Relaxed structures from a DFT study of C substituting for Si at the coincidence interface of Si-terminated CoSi2(111) with N-terminated wurtzite AlN(000-1)

They can include metastable forms and reference structures, such as a clean host or a free molecule. Learned potentials proposed many of the starting structures, and made any amorphous part.

A periodic cell (Al52CCo36N52Si71), relaxed in r2SCAN with the first 53 atoms held:
212
Lattice="11.2757 0 0 -5.6379 9.765 0 -1.1469 0.1713 22.6088" pbc="T T T"
Co 1.336 0.037 0.411
Co 5.09 0.062 0.425
Co 3.143 3.246 0.444
Co -0.554 3.274 0.433
Co -2.417 6.636 0.377
Co 5.113 6.554 0.401
Co 3.284 9.759 0.373
Co 6.971 3.286 0.582
Si -0.534 5.492 1.172
Si 3.195 5.456 1.185
Si 1.358 8.713 1.197
Si 5.07 2.213 1.343
Si 8.859 2.172 1.307
Si 6.989 5.485 1.274
Si 5.119 8.709 1.316
Si -2.42 8.757 1.317
Si 1.305 2.182 1.351
N 0.176 6.709 19.482
N 4.488 2.232 19.63
N 7.559 2.936 19.614
N -0.649 3.712 19.625
N 2.351 4.533 19.625
N 5.415 5.24 19.62
N -2.798 5.924 19.609
N 3.19 7.514 19.621
N -2.012 8.928 19.637
N 0.988 9.7 19.614
N 9.715 0.719 19.677
N 1.488 1.466 19.693
N -5.023 8.213 19.681
Al 6.229 1.706 20.177
Al 4.09 4 20.186
Al 7.144 4.7 20.184
Al -1.04 5.482 20.207
Al 1.856 6.281 20.202
Al -0.272 8.388 20.196
Al 3.259 0.918 20.273
Al -1.973 2.517 20.271
Al 1.117 3.248 20.291
Al 4.889 6.96 20.266
Al -3.301 7.631 20.295
Al 2.716 9.279 20.291
Al 0.179 0.21 20.4
Si 0.177 4.501 22.486
Si -5.459 7.832 22.547
Si 2.111 7.807 22.468
Si -1.71 7.852 22.473
Si -1.66 1.294 22.553
Si 2.057 1.276 22.568
Si 5.848 1.311 22.583
Si 3.943 4.515 22.59
Si -3.594 4.557 22.588
Co 0.189 6.721 22.59
Si -2.43 6.543 2.746
Si 1.322 6.529 2.713
Si 5.071 6.522 2.745
Si -0.549 3.226 2.783
Si 3.175 3.213 2.8
Si 6.954 3.231 2.85
Si 3.221 9.741 2.764
Si -4.315 9.757 2.802
Si -0.58 9.757 2.786
Co -0.525 5.439 3.44
Co 3.155 5.423 3.452
Co 6.956 5.466 3.519
Co 1.309 8.667 3.485
Co 1.311 2.135 3.645
Co 5.049 2.118 3.626
Co 8.852 2.12 3.561
Co -2.457 8.669 3.632
Co 5.088 8.655 3.588
Si -2.419 4.34 4.173
Si 5.05 4.353 4.177
Si 1.301 4.31 4.338
Si 3.181 7.578 4.322
Si -0.566 1.026 4.426
Si 6.959 1.032 4.373
Si -4.342 7.595 4.445
Si -0.557 7.577 4.356
Si 3.162 1.039 4.485
Si -0.542 5.373 5.731
Si 8.832 2.03 5.826
Si 3.108 5.358 5.762
Si 6.908 5.398 5.76
Si 1.303 8.606 5.826
Si 5.043 1.998 5.9
Si -2.501 8.627 5.927
Si 5.054 8.61 5.897
Si 1.286 2.051 5.951
Co 5.027 4.244 6.422
Co -2.45 4.277 6.411
Co 3.143 7.504 6.615
Co 1.264 4.315 6.73
Co -0.557 7.461 6.707
Co -0.636 0.941 6.801
Co 7 0.977 6.786
Co 3.119 0.941 6.919
Co -4.413 7.527 6.935
Si -0.638 3.169 7.144
Si 6.956 3.219 7.054
Si 4.962 6.337 7.149
Si -2.49 6.383 7.111
Si 3.181 3.186 7.254
Si -0.559 9.645 7.335
Si 1.319 6.466 7.504
Si 3.179 9.555 7.628
Si -4.439 9.689 7.811
Si 5.23 3.962 8.696
Si -2.449 4.416 8.714
Si 3.328 7.267 8.853
Si -1.226 7.389 8.939
Si 6.896 0.559 9.049
Si 1.66 4.394 9.005
Si -0.684 1.153 9.057
Co -3.406 6.572 9.139
Co 7.165 2.859 9.238
Co -0.448 3.545 9.306
Co 5.444 6.212 9.305
C -4.68 7.984 9.263
Co 3.426 2.805 9.439
Co -1.002 9.575 9.497
Co 2.934 9.123 10.1
Si 5.47 1.907 10.318
Si 9.067 2.45 10.29
Si 7.019 4.85 10.267
Si -0.427 5.583 10.255
Co 1.865 6.337 10.257
Co -4.832 9.791 10.271
Si 1.204 2.488 10.395
Si 3.743 4.831 10.375
Si -3.027 8.338 10.381
Si 4.957 8.04 10.474
Si 0.614 8.349 10.453
Si 3.008 0.935 10.56
N -0.986 5.547 12.039
N 6.091 1.85 12.11
N 9.243 2.518 12.088
N 1.119 3.163 12.144
N 4.073 4.255 12.136
N 7.132 4.85 12.083
N 5.029 7.259 12.15
N -3.116 7.875 12.153
N -0.058 8.541 12.184
N 2.808 9.361 12.205
N 0.261 0.3 12.301
N 1.975 6.307 12.287
N 3.237 1.053 12.356
Al -0.643 3.739 12.618
Al -2.749 6.07 12.609
Al 6.759 0.126 12.748
Al 9.782 0.754 12.715
Al 7.491 3.05 12.652
Al 5.407 5.458 12.7
Al 3.222 7.625 12.742
Al 4.447 2.428 12.787
Al 2.32 4.564 12.756
Al 0.283 6.79 12.785
Al -4.887 8.383 12.816
Al -1.805 9.082 12.791
Al 1.5 1.489 12.917
N -2.808 6.031 14.541
N 9.762 0.788 14.643
N 7.56 3.038 14.57
N -0.658 3.763 14.551
N 5.414 5.328 14.606
N 1.072 9.837 14.649
N 4.522 2.336 14.672
N 2.356 4.514 14.653
N 0.201 6.783 14.666
N 3.261 7.561 14.659
N -4.946 8.286 14.695
N -1.919 9.043 14.67
N 1.511 1.525 14.767
Al 6.262 1.808 15.237
Al -1.969 2.526 15.198
Al 7.151 4.795 15.182
Al -1.097 5.503 15.183
Al 1.96 6.29 15.206
Al -3.222 7.769 15.242
Al -0.2 8.548 15.242
Al 2.815 9.315 15.228
Al 0.201 0.267 15.285
Al 3.254 1.03 15.278
Al 1.059 3.278 15.265
Al 4.101 4.077 15.251
Al 4.989 7.065 15.253
N 6.255 1.762 17.137
N -1.969 2.502 17.113
N 4.101 4.029 17.148
N 7.142 4.753 17.098
N -1.107 5.476 17.073
N 1.948 6.269 17.097
N 4.971 7.024 17.15
N -3.264 7.737 17.139
N -0.241 8.516 17.119
N 2.792 9.284 17.135
N 0.192 0.242 17.183
N 3.233 0.991 17.172
N 1.066 3.258 17.158
Al 0.195 6.744 17.623
Al 4.516 2.26 17.731
Al 7.575 2.993 17.71
Al -0.668 3.743 17.726
Al 2.355 4.53 17.725
Al 5.414 5.273 17.721
Al -2.817 5.985 17.711
Al 3.224 7.529 17.717
Al -1.976 8.989 17.736
Al 1.05 9.755 17.717
Al 9.734 0.748 17.763
Al 1.49 1.494 17.773
Al -5 8.257 17.77

A periodic cell (Al52CCo36N52Si71), relaxed in r2SCAN with the first 53 atoms held:
212
Lattice="11.2757 0 0 -5.6379 9.765 0 -1.1469 0.1713 22.6088" pbc="T T T"
Co 1.336 0.037 0.411
Co 5.09 0.062 0.425
Co 3.143 3.246 0.444
Co -0.554 3.274 0.433
Co -2.417 6.636 0.377
Co 5.113 6.554 0.401
Co 3.284 9.759 0.373
Co 6.971 3.286 0.582
Si -0.534 5.492 1.172
Si 3.195 5.456 1.185
Si 1.358 8.713 1.197
Si 5.07 2.213 1.343
Si 8.859 2.172 1.307
Si 6.989 5.485 1.274
Si 5.119 8.709 1.316
Si -2.42 8.757 1.317
Si 1.305 2.182 1.351
N 0.176 6.709 19.482
N 4.488 2.232 19.63
N 7.559 2.936 19.614
N -0.649 3.712 19.625
N 2.351 4.533 19.625
N 5.415 5.24 19.62
N -2.798 5.924 19.609
N 3.19 7.514 19.621
N -2.012 8.928 19.637
N 0.988 9.7 19.614
N 9.715 0.719 19.677
N 1.488 1.466 19.693
N -5.023 8.213 19.681
Al 6.229 1.706 20.177
Al 4.09 4 20.186
Al 7.144 4.7 20.184
Al -1.04 5.482 20.207
Al 1.856 6.281 20.202
Al -0.272 8.388 20.196
Al 3.259 0.918 20.273
Al -1.973 2.517 20.271
Al 1.117 3.248 20.291
Al 4.889 6.96 20.266
Al -3.301 7.631 20.295
Al 2.716 9.279 20.291
Al 0.179 0.21 20.4
Si 0.177 4.501 22.486
Si -5.459 7.832 22.547
Si 2.111 7.807 22.468
Si -1.71 7.852 22.473
Si -1.66 1.294 22.553
Si 2.057 1.276 22.568
Si 5.848 1.311 22.583
Si 3.943 4.515 22.59
Si -3.594 4.557 22.588
Co 0.189 6.721 22.59
Si 1.352 6.557 2.715
Si 3.236 9.784 2.749
Si 1.338 0.05 2.798
Si 5.086 0.045 2.776
Si -0.528 3.262 2.78
Si 3.216 3.265 2.799
Si 6.966 3.264 2.849
Si 5.085 6.546 2.761
Si -2.422 6.569 2.753
Co -0.496 5.468 3.444
Co 3.181 5.456 3.488
Co 6.96 5.472 3.517
Co 1.344 8.714 3.463
Co 1.352 2.209 3.644
Co 5.086 2.168 3.647
Co 8.869 2.155 3.57
Co -2.434 8.737 3.574
Co 5.096 8.717 3.573
Si -2.402 4.378 4.159
Si 5.068 4.376 4.313
Si -4.307 7.638 4.328
Si -0.538 7.644 4.253
Si 3.203 7.629 4.318
Si -0.52 1.105 4.393
Si 6.987 1.087 4.386
Si 1.339 4.372 4.387
Si 3.204 1.106 4.472
Si -0.502 5.48 5.742
Si 8.89 2.099 5.837
Si 3.156 5.457 5.806
Si 6.926 5.482 5.766
Si 1.344 8.73 5.782
Si 5.076 2.138 5.929
Si 1.387 2.19 5.938
Si -2.448 8.75 5.864
Si 5.092 8.744 5.862
Co -2.426 4.375 6.389
Co -0.539 7.648 6.52
Co 5.05 4.387 6.643
Co 3.179 7.632 6.61
Co -4.322 7.655 6.67
Co -0.483 1.113 6.76
Co 7.072 1.044 6.852
Co 3.192 1.052 6.925
Co 1.339 4.439 6.893
Si -0.601 3.328 7.104
Si 7.027 3.293 7.07
Si -2.419 6.501 7.065
Si 5.042 6.556 7.156
Si 3.197 3.256 7.424
Si 1.272 6.674 7.422
Si -0.515 9.755 7.419
Si 3.371 9.686 7.567
Si -4.325 9.711 7.679
Si -2.358 4.17 8.709
Si -0.871 7.504 8.749
Si 5.302 3.651 8.775
Si -4.625 7.359 8.911
Si 3.151 7.371 8.893
Si 7.13 0.443 9.084
Si -0.467 1.048 9.06
Co 7.264 2.727 9.209
Si 1.431 4.928 9.201
Co 4.947 5.797 9.245
Co -0.304 3.386 9.279
Co -2.677 6.284 9.275
Co 3.687 2.21 9.397
Co -0.934 9.518 9.715
Co 0.969 7.103 9.927
Co 3.466 9.428 9.966
Si 6.984 4.884 10.159
Co -4.943 9.338 10.235
Si 9.157 2.215 10.287
Si 3.618 4.267 10.341
Si -0.809 5.482 10.265
Si 5.662 1.749 10.379
Si 1.52 2.77 10.355
Si 4.893 7.591 10.523
Si -2.984 8.074 10.483
Si 2.778 0.656 10.575
C -0.116 8.365 10.85
N 7.065 4.775 12.027
N 6.094 1.747 12.144
N 9.25 2.437 12.086
N 1.146 3.122 12.145
N 3.993 4.058 12.14
N -1.053 5.424 12.089
N 1.916 6.264 12.249
N 4.931 7.091 12.237
N -0.223 8.463 12.239
N 2.792 9.281 12.152
N 0.227 0.193 12.269
N 3.141 0.913 12.347
N -3.161 7.745 12.257
Al 7.49 2.988 12.621
Al -0.645 3.645 12.624
Al 9.754 0.658 12.704
Al 5.33 5.295 12.679
Al -2.816 5.942 12.656
Al 3.138 7.546 12.749
Al 1.118 9.788 12.717
Al 4.384 2.273 12.774
Al 2.288 4.545 12.778
Al 0.239 6.674 12.765
Al -4.967 8.273 12.806
Al 1.429 1.414 12.899
Al -1.947 9.002 12.911
N 9.734 0.726 14.639
N 7.536 2.973 14.552
N -0.675 3.697 14.555
N 5.371 5.235 14.597
N -2.854 5.946 14.576
N 1.037 9.752 14.621
N 4.48 2.245 14.662
N 2.327 4.469 14.669
N 0.152 6.726 14.659
N 3.217 7.508 14.669
N -4.993 8.216 14.697
N -1.973 8.979 14.748
N 1.468 1.468 14.758
Al 6.234 1.737 15.212
Al -1.992 2.466 15.19
Al 4.068 3.999 15.247
Al 7.108 4.717 15.191
Al -1.129 5.439 15.189
Al 1.919 6.243 15.204
Al 4.946 6.99 15.237
Al 2.788 9.258 15.227
Al 0.167 0.203 15.284
Al 3.204 0.977 15.303
Al 1.035 3.224 15.27
Al -3.279 7.691 15.264
Al -0.233 8.483 15.259
N 6.239 1.723 17.121
N -1.986 2.469 17.109
N 4.082 3.987 17.146
N 7.119 4.712 17.104
N -1.125 5.441 17.079
N 1.925 6.237 17.099
N 4.948 6.982 17.144
N -0.256 8.482 17.129
N 2.774 9.254 17.134
N 0.174 0.206 17.184
N 3.208 0.961 17.187
N 1.049 3.223 17.162
N -3.291 7.696 17.155
Al 0.178 6.711 17.628
Al 4.503 2.227 17.731
Al 7.559 2.958 17.707
Al -0.683 3.712 17.726
Al 2.34 4.5 17.723
Al 5.394 5.238 17.719
Al -2.836 5.947 17.713
Al 3.206 7.499 17.712
Al -1.997 8.956 17.736
Al 1.036 9.725 17.718
Al 9.718 0.719 17.761
Al 1.469 1.464 17.78
Al -5.024 8.221 17.77

A periodic cell (Al52CCo36N52Si71), relaxed in r2SCAN with the first 53 atoms held:
212
Lattice="11.2757 0 0 -5.6379 9.765 0 -1.1469 0.1713 22.6088" pbc="T T T"
Co 1.336 0.037 0.411
Co 5.09 0.062 0.425
Co 3.143 3.246 0.444
Co -0.554 3.274 0.433
Co -2.417 6.636 0.377
Co 5.113 6.554 0.401
Co 3.284 9.759 0.373
Co 6.971 3.286 0.582
Si -0.534 5.492 1.172
Si 3.195 5.456 1.185
Si 1.358 8.713 1.197
Si 5.07 2.213 1.343
Si 8.859 2.172 1.307
Si 6.989 5.485 1.274
Si 5.119 8.709 1.316
Si -2.42 8.757 1.317
Si 1.305 2.182 1.351
N 0.176 6.709 19.482
N 4.488 2.232 19.63
N 7.559 2.936 19.614
N -0.649 3.712 19.625
N 2.351 4.533 19.625
N 5.415 5.24 19.62
N -2.798 5.924 19.609
N 3.19 7.514 19.621
N -2.012 8.928 19.637
N 0.988 9.7 19.614
N 9.715 0.719 19.677
N 1.488 1.466 19.693
N -5.023 8.213 19.681
Al 6.229 1.706 20.177
Al 4.09 4 20.186
Al 7.144 4.7 20.184
Al -1.04 5.482 20.207
Al 1.856 6.281 20.202
Al -0.272 8.388 20.196
Al 3.259 0.918 20.273
Al -1.973 2.517 20.271
Al 1.117 3.248 20.291
Al 4.889 6.96 20.266
Al -3.301 7.631 20.295
Al 2.716 9.279 20.291
Al 0.179 0.21 20.4
Si 0.177 4.501 22.486
Si -5.459 7.832 22.547
Si 2.111 7.807 22.468
Si -1.71 7.852 22.473
Si -1.66 1.294 22.553
Si 2.057 1.276 22.568
Si 5.848 1.311 22.583
Si 3.943 4.515 22.59
Si -3.594 4.557 22.588
Co 0.189 6.721 22.59
Si -2.421 6.56 2.744
Si 1.334 6.552 2.726
Si 1.339 0.029 2.796
Si 5.088 0.041 2.772
Si -0.541 3.263 2.777
Si 3.203 3.265 2.795
Si 6.968 3.268 2.843
Si 5.081 6.546 2.751
Si 3.21 9.78 2.757
Co -0.521 5.465 3.449
Co 3.178 5.462 3.474
Co 6.965 5.475 3.512
Co 1.313 8.699 3.501
Co 1.338 2.186 3.612
Co 5.082 2.176 3.619
Co 8.859 2.162 3.56
Co -2.406 8.716 3.582
Co 5.073 8.709 3.552
Si -2.415 4.372 4.211
Si 1.325 4.362 4.342
Si 5.061 4.388 4.272
Si -4.319 7.645 4.298
Si 3.193 7.624 4.336
Si -0.544 1.096 4.372
Si 3.2 1.104 4.427
Si 6.981 1.083 4.378
Si -0.542 7.605 4.354
Si -0.524 5.443 5.746
Si 6.913 5.487 5.748
Si 8.866 2.125 5.827
Si 3.14 5.471 5.795
Si -2.428 8.718 5.842
Si 1.322 8.674 5.829
Si 5.05 8.734 5.836
Si 1.338 2.16 5.894
Si 5.083 2.172 5.865
Co -2.462 4.37 6.472
Co 5.049 4.416 6.588
Co 3.156 7.624 6.649
Co -4.342 7.683 6.597
Co -0.543 1.087 6.721
Co 1.303 4.383 6.715
Co 3.203 1.064 6.796
Co 7.05 1.052 6.803
Co -0.517 7.511 6.78
Si -0.615 3.285 7.147
Si 6.971 3.3 7.071
Si -2.525 6.483 7.095
Si 5.042 6.58 7.164
Si 3.197 3.252 7.27
Si -0.517 9.784 7.273
Si 1.396 6.489 7.601
Si 3.313 9.681 7.57
Si -4.333 9.764 7.568
C -0.928 8.198 8.408
Si 5.206 3.774 8.763
Si -2.325 4.522 8.809
Si -4.325 7.324 8.801
Si 3.285 7.4 8.931
Si -0.541 1.091 8.981
Si 1.627 4.281 8.984
Si 7.106 0.587 9.094
Co 7.243 2.903 9.235
Co -1.939 6.932 9.23
Co -0.44 3.418 9.34
Co 5.222 5.964 9.296
Co 3.444 2.582 9.426
Co -0.899 9.668 9.462
Co 3.481 9.528 9.963
Si 6.961 4.867 10.23
Co 1.759 6.193 10.207
Si 5.573 1.878 10.327
Si 9.092 2.235 10.308
Si -0.582 5.476 10.345
Si 1.218 2.398 10.43
Si 3.651 4.616 10.398
Si 0.079 7.895 10.382
Co -4.925 9.704 10.403
Si 5.071 7.805 10.508
Si -3.116 8.277 10.549
Si 2.961 0.8 10.62
N 6.087 1.792 12.106
N 9.233 2.441 12.112
N 7.113 4.824 12.053
N -1.02 5.418 12.145
N 2.799 9.288 12.136
N 1.111 3.087 12.169
N 4.026 4.141 12.161
N 4.975 7.16 12.206
N -0.18 8.393 12.174
N 1.936 6.231 12.262
N -3.183 7.773 12.27
N 0.235 0.231 12.377
N 3.222 0.963 12.401
Al 7.49 3 12.636
Al 1.083 9.761 12.644
Al 9.74 0.675 12.729
Al -0.658 3.632 12.669
Al 5.363 5.368 12.7
Al -2.771 5.98 12.688
Al 3.172 7.561 12.722
Al 4.429 2.339 12.801
Al 2.289 4.499 12.782
Al 0.254 6.684 12.832
Al -4.952 8.304 12.87
Al -1.859 8.99 12.867
Al 1.484 1.419 12.955
N 7.541 2.991 14.563
N -0.671 3.693 14.592
N 5.39 5.264 14.609
N -2.833 5.965 14.595
N 1.04 9.763 14.588
N 9.732 0.731 14.659
N 4.506 2.274 14.681
N 2.335 4.463 14.674
N 0.183 6.721 14.7
N 3.226 7.505 14.651
N -4.981 8.227 14.739
N -1.949 8.982 14.725
N 1.495 1.472 14.8
Al 6.251 1.74 15.212
Al -1.993 2.469 15.209
Al 7.122 4.735 15.203
Al -1.114 5.439 15.211
Al 1.944 6.238 15.226
Al 2.781 9.26 15.215
Al 0.172 0.218 15.301
Al 3.237 0.979 15.303
Al 1.045 3.224 15.292
Al 4.084 4.018 15.257
Al 4.953 7.007 15.257
Al -3.255 7.711 15.275
Al -0.215 8.495 15.252
N 6.25 1.724 17.122
N -1.984 2.472 17.122
N 7.126 4.719 17.111
N -1.118 5.444 17.093
N 1.939 6.238 17.11
N -0.247 8.487 17.125
N 2.775 9.253 17.128
N 0.177 0.214 17.196
N 3.224 0.962 17.189
N 1.057 3.228 17.177
N 4.091 3.996 17.152
N 4.952 6.99 17.154
N -3.279 7.705 17.163
Al 0.186 6.716 17.628
Al 4.513 2.231 17.731
Al 7.562 2.962 17.711
Al -0.678 3.713 17.732
Al 2.348 4.502 17.731
Al 5.4 5.245 17.725
Al -2.829 5.954 17.718
Al 3.211 7.505 17.72
Al -1.985 8.961 17.74
Al 1.041 9.728 17.72
Al 9.719 0.72 17.763
Al 1.48 1.466 17.781
Al -5.016 8.229 17.773

A periodic cell (Al52CCo36N52Si71), relaxed in r2SCAN with the first 53 atoms held:
212
Lattice="11.2757 0 0 -5.6379 9.765 0 -1.1469 0.1713 22.6088" pbc="T T T"
Co 1.336 0.037 0.411
Co 5.09 0.062 0.425
Co 3.143 3.246 0.444
Co -0.554 3.274 0.433
Co -2.417 6.636 0.377
Co 5.113 6.554 0.401
Co 3.284 9.759 0.373
Co 6.971 3.286 0.582
Si -0.534 5.492 1.172
Si 3.195 5.456 1.185
Si 1.358 8.713 1.197
Si 5.07 2.213 1.343
Si 8.859 2.172 1.307
Si 6.989 5.485 1.274
Si 5.119 8.709 1.316
Si -2.42 8.757 1.317
Si 1.305 2.182 1.351
N 0.176 6.709 19.482
N 4.488 2.232 19.63
N 7.559 2.936 19.614
N -0.649 3.712 19.625
N 2.351 4.533 19.625
N 5.415 5.24 19.62
N -2.798 5.924 19.609
N 3.19 7.514 19.621
N -2.012 8.928 19.637
N 0.988 9.7 19.614
N 9.715 0.719 19.677
N 1.488 1.466 19.693
N -5.023 8.213 19.681
Al 6.229 1.706 20.177
Al 4.09 4 20.186
Al 7.144 4.7 20.184
Al -1.04 5.482 20.207
Al 1.856 6.281 20.202
Al -0.272 8.388 20.196
Al 3.259 0.918 20.273
Al -1.973 2.517 20.271
Al 1.117 3.248 20.291
Al 4.889 6.96 20.266
Al -3.301 7.631 20.295
Al 2.716 9.279 20.291
Al 0.179 0.21 20.4
Si 0.177 4.501 22.486
Si -5.459 7.832 22.547
Si 2.111 7.807 22.468
Si -1.71 7.852 22.473
Si -1.66 1.294 22.553
Si 2.057 1.276 22.568
Si 5.848 1.311 22.583
Si 3.943 4.515 22.59
Si -3.594 4.557 22.588
Co 0.189 6.721 22.59
Si -2.416 6.581 2.748
Si 1.356 6.569 2.732
Si 1.343 0.04 2.786
Si 8.87 0.047 2.751
Si 5.102 0.058 2.775
Si -0.533 3.288 2.773
Si 3.215 3.271 2.801
Si 6.981 3.297 2.842
Si 5.105 6.571 2.756
Co -0.51 5.492 3.45
Co 3.214 5.475 3.454
Co 6.98 5.497 3.533
Co 1.351 8.727 3.483
Co 1.332 2.184 3.616
Co 5.104 2.195 3.63
Co 8.872 2.203 3.571
Co -2.406 8.739 3.573
Co 5.087 8.744 3.577
Si -2.398 4.41 4.256
Si 1.352 4.386 4.293
Si 5.095 4.402 4.306
Si 3.213 7.632 4.327
Si -4.304 7.671 4.325
Si -0.518 7.659 4.309
Si -0.554 1.127 4.416
Si 3.221 1.129 4.419
Si 7.007 1.108 4.381
Si -0.486 5.526 5.738
Si 8.873 2.244 5.808
Si 3.219 5.462 5.752
Si 6.973 5.545 5.782
Si 1.389 8.741 5.815
Si -2.388 8.757 5.838
Si 1.347 2.175 5.877
Si 5.135 2.195 5.885
Si 5.046 8.797 5.865
Co 1.367 4.409 6.605
Co -2.399 4.498 6.558
Co 3.183 7.6 6.638
Co -0.475 7.655 6.642
Co -4.331 7.767 6.643
Co 5.124 4.421 6.653
Co 3.223 1.113 6.794
Co 7.119 1.109 6.835
Co -0.663 1.169 6.896
Si 7.05 3.344 7.143
Si -0.534 3.42 7.11
Si -2.438 6.64 7.135
Si 5.082 6.597 7.154
Si 5.15 0.061 7.257
Si 3.226 3.304 7.253
Si 1.332 0.071 7.456
Si 1.34 6.486 7.457
Si 3.252 9.578 7.669
C -0.055 0.76 8.616
Si 5.245 3.692 8.824
Si -4.402 7.188 8.837
Si -2.291 3.883 8.854
Si 1.443 4.153 8.879
Si -0.62 7.223 8.881
Si 3.212 7.204 8.897
Si 6.937 0.449 9.044
Co -0.437 2.596 9.153
Co 7.203 2.628 9.242
Co 5.112 5.87 9.256
Co -2.471 6.044 9.287
Co 3.371 2.571 9.399
Co -0.992 9.461 9.419
Co 1.436 6.21 10.061
Si 7.044 4.807 10.165
Co 2.884 9.082 10.219
Co -0.14 0.323 10.338
Si 5.435 1.724 10.328
Si 3.563 4.593 10.344
Si -0.666 5.184 10.303
Si 9.134 1.744 10.37
Si -2.843 8.029 10.356
Si 1.241 2.369 10.486
Si 4.954 7.763 10.472
Si 0.62 8.363 10.529
Si 3.011 0.741 10.556
N 7.064 4.746 12.026
N 6.025 1.724 12.114
N 9.181 2.335 12.128
N 3.962 4.111 12.124
N -1.035 5.316 12.106
N -3.165 7.746 12.142
N 1.087 3.054 12.179
N 1.906 6.183 12.213
N 4.964 7.121 12.182
N -0.117 8.425 12.214
N 3.178 0.887 12.348
N 2.729 9.224 12.29
N 0.159 0.199 12.383
Al 7.446 2.946 12.604
Al -2.812 5.92 12.601
Al -0.708 3.537 12.693
Al 5.337 5.313 12.652
Al 3.152 7.481 12.749
Al 9.703 0.616 12.82
Al 4.371 2.303 12.78
Al 2.248 4.468 12.786
Al 0.226 6.639 12.759
Al -4.954 8.271 12.813
Al -1.867 8.943 12.828
Al 1.054 9.784 12.81
Al 1.444 1.357 12.939
N -2.853 5.938 14.538
N 7.511 2.956 14.553
N -0.7 3.647 14.598
N 5.364 5.229 14.58
N 9.702 0.69 14.718
N 4.468 2.246 14.665
N 2.304 4.436 14.671
N 0.155 6.69 14.654
N 3.206 7.459 14.666
N -4.987 8.195 14.696
N -1.968 8.948 14.691
N 1.016 9.753 14.688
N 1.477 1.434 14.782
Al 6.216 1.739 15.241
Al -2.029 2.438 15.226
Al 4.059 3.995 15.246
Al 7.102 4.71 15.171
Al -1.139 5.412 15.184
Al 1.908 6.206 15.224
Al 4.946 6.971 15.239
Al 0.16 0.178 15.299
Al 3.217 0.944 15.295
Al 1.023 3.187 15.289
Al -3.269 7.675 15.25
Al -0.246 8.454 15.253
Al 2.762 9.215 15.257
N 6.231 1.72 17.139
N -2 2.456 17.132
N 4.077 3.982 17.144
N 7.116 4.708 17.093
N -1.132 5.428 17.075
N 1.918 6.22 17.108
N 4.945 6.973 17.143
N -3.29 7.687 17.145
N -0.267 8.464 17.125
N 0.171 0.192 17.193
N 3.213 0.943 17.182
N 1.045 3.206 17.173
N 2.763 9.229 17.153
Al 0.17 6.698 17.631
Al 4.495 2.22 17.735
Al 7.55 2.956 17.716
Al -0.69 3.7 17.73
Al 2.335 4.486 17.729
Al 5.392 5.231 17.719
Al -2.839 5.94 17.712
Al 3.202 7.482 17.722
Al -1.999 8.943 17.741
Al 1.024 9.713 17.719
Al 9.711 0.703 17.766
Al 1.47 1.447 17.782
Al -5.024 8.21 17.772
